Task: estimate the PBE result for Pb2AsTaO6 in Amm2.
Answer: computed smallest direct gap 1.481 eV